[TASK] Si substituting for C close to the interface between SiO2 and 4H-SiC(1-100), 5.6 Å into the 4H-SiC from interface 2, at a site bonded to 4 Si (remark: one site in one model; one charge is only metastable; the same calculation in HSE06 missed its lab check): defect level (+2/+1) above EV of 4H-SiC = -0.35 eV